Simulation summary

## Cd2S3Se2Zn3 (#71)
MS-B86bl results
remark: doubtful: it includes the strain energy of another functional's geometry
energy of mixing ΔE_mix (reference states: Cd5S3Se2 and Zn5S3Se2, both in space group Immm): 35.36 meV per atom